| formula | symmetry | method | mean distance from the W site to its 12 nearest neighbours [Å] |
|---|---|---|---|
| NiAu<sub>3</sub>W | C2/c, monoclinic | r²SCAN | 2.796 |